HP3-SiS2 / PBE / bulk modulus 25 GPa